r2SCAN+rVV10 run on Al1 As3 In6 P4 [R3m] finished: calculated band gap = 0.83 eV
HSE06 hybrid DFT run on Pt1 S1 Se1 [P2/m] finished: calculated smallest direct gap = 1.368 eV